Calculated properties

compound & symmetry & system & method & remark & result \\
\hline
Sc3Fe & Immm & - & r2SCAN with spin–orbit coupling & - & Fe orbital moment for magnetization along the a axis 0.047 Bohr magnetons; orbital magnetic moment of iron with spins along [0 1 −0.28] 0.041 Bohr magnetons \\
C16H10AuN6NaS6 & P2_1/c & Au-197 Mossbauer data & r2SCAN+rVV10 & - & QS(Au) 2.33 mm/s; EFG V_zz (Au) 20.6 ×10²¹ V/m²; η of the EFG at Au 0.64 \\
TiCoRuAl & F-43m & free carriers (electrons) & HSE06 with spin–orbit coupling & - & Seebeck coefficient α for a doping density of 1e+18/cm³ at 900 K -35 μV K⁻¹ \\
CdGa4As4S & R3m & - & DFT-r2SCAN & - & rms atomic displacement of cadmium per Cartesian direction at 0 K 0.045 Å; rms atomic displacement of gallium per Cartesian direction at 0 K 0.043 Å; rms atomic displacement of arsenic per Cartesian direction at 0 K 0.041 Å; rms atomic displacement of sulfur per Cartesian direction at 0 K 0.052 Å \\
ZrNI on Bi2Te2Se & - & - & HSE06 with a spin-orbit shift & - & calculated bandgap of the bottom layer 0.506 eV; calculated bandgap of the top layer 1.168 eV \\
Pd5AgTe & P4/mmm & - & DFT-r2SCAN & - & hyperbolic spectral bandwidth Δ(ħω) 0.00 eV \\
Tl2VCl6 & I4/mmm & - & r2SCAN+U+rVV10 shifted to the HSE06 gap & - & n(0) 2.22; high-frequency relative permittivity 4.95; refractive index at a wavelength of 589 nm 2.44; double refraction at long wavelengths 0.050; optical anisotropy Δn (589 nm) 0.225; photon energy at which the direct absorption coefficient reaches 1 μm⁻¹ 1.90 eV \\
La3IrSn & Pnma & - & DFT-r2SCAN & - & EFG V_zz (Ir) 30.5 ×10²¹ V/m²; η of the EFG at Ir 0.21; absolute value of the nuclear quadrupole coupling constant of iridium 602 MHz; highest NQR transition frequency for Ir 303 MHz \\
Tl(NH3)2Cl & C2/c & - & r2SCAN+rVV10 & - & rms displacement u_rms of H along [100] at T = 298 K 0.307 Å; H rms displacement from equilibrium along b, ⟨u_b²⟩^(1/2), at 298 K 0.292 Å; root-mean-square displacement of hydrogen along the c axis at 298 K 0.349 Å; rms displacement u_rms of Cl along [100] at T = 298 K 0.203 Å; Cl rms displacement from equilibrium along b, ⟨u_b²⟩^(1/2), at 298 K 0.193 Å; root-mean-square displacement of chlorine along the c axis at 298 K 0.179 Å \\
NiAs(10-11) [P6_3/mmc]/ZrGeTe4(010) [Cmc2_1] Schottky contact & - & - & r2SCAN+rVV10 with HSE06 band edges & this method failed a lab check: a barrier's change between two metals on one substrate & p-type Schottky barrier 0.06 eV \\
Ba4Ti3O10 & Fmm2 & substitutional Al on the Ti site (Al(Ti)), Wyckoff position 8c at (0, 0.14, 0.49), growth conditions giving the defect its lowest formation energy & r2SCAN with HSE06 band edges & - & defect formation energy at the valence band maximum (q = 0) 1.52 eV \\
ZrNi2Ir & P4/mmm & Ir-193 Mossbauer data & DFT-r2SCAN & - & QS(Ir) -2.12 mm/s; EFG V_zz (Ir) -13.7 ×10²¹ V/m²; η of the EFG at Ir 0.00 \\
UCu2Si2 & I4/mmm & - & DFT-r2SCAN & - & uranium 6d density of states at the Fermi energy per eV per uranium atom 0.35; uranium 5f density of states at the Fermi energy per eV per uranium atom 1.36; copper 3d density of states at the Fermi energy per eV per copper atom 0.062; silicon 3p density of states at the Fermi energy per eV per silicon atom 0.14 \\
HfTaFe & I4mm & - & DFT-r2SCAN & - & stiffness constant D in the magnon dispersion E = Dq² 982 meV Å²; A_exch 6.9 pJ/m \\
amorphous GaNbO4 on 4H-SiC & - & - & DFT-r2SCAN & a learned potential made the glass & density of the insulating layer 4.200 g/cc; high-frequency dielectric constant of the insulator 3.616 \\
Ge2VSe4 & R-3m & - & r2SCAN with spin–orbit coupling & - & orbital magnetic moment of vanadium with spins along [1 0.50 0.02] -0.025 Bohr magnetons \\
La2CoC & Pmmn & - & r2SCAN with spin–orbit coupling & - & orbital magnetic moment of cobalt with spins along [3 0 −4] 0.028 Bohr magnetons; orbital magnetic moment of cobalt with spins along [1 0 0.12] 0.022 Bohr magnetons \\
cubic BaZrO3 & Pm-3m & La on Ba's site, in the growth that favours it most & r2SCAN with HSE06 band edges & further charges may be stable & formation energy (E_F = E_g/2) -1.39 eV \\
Hf2NbMn & P4/mmm & - & DFT-r2SCAN & - & θ_CW 279 K \\
CaAl2SiN4 & Pmn2_1 & - & DFT-r2SCAN & signs depend on the cell's orientation & purely electronic Pockels coefficient r23 -0.11 pm/V; purely electronic Pockels coefficient r42 -0.11 pm/V; purely electronic Pockels coefficient r33 0.15 pm/V \\
Cu3POSe3 & Cm & substitutional Br on the Se site (Br(Se)), at (0.03, 0.26, 0.84) on the 4b Wyckoff position & DFT-HSE06 & - & ε(+/-) − E_v 0.20 eV; E_c − ε(+/-) 1.07 eV \\
Ca2MgAu2 & P4/mbm & - & DFT-r2SCAN & - & EFG V_zz (Au) 12.7 ×10²¹ V/m²; η of the EFG at Au 0.41; absolute value of the nuclear quadrupole coupling constant of gold 168 MHz; highest NQR transition frequency for Au 86.2 MHz \\
Sr8RhZn2 & C2/m & - & r2SCAN+rVV10 & - & net spin moment 0.00 μ_B/atom \\
La2Pt6GaB & I4mm & - & DFT-r2SCAN & - & η of the EFG at La 0.08 \\